{"formula": "Mn3ReHf2", "sg": "R-3m", "xc": "MACE-MPA-0 (machine-learned potential)", "elastic constant C44 [GPa]": 46.94, "Poisson's ratio (Hill average)": 0.372, "longitudinal speed of sound in a polycrystal [km/s]": 4.536, "transverse speed of sound in a polycrystal [km/s]": 2.050, "elastic Debye temperature [K]": 279.4}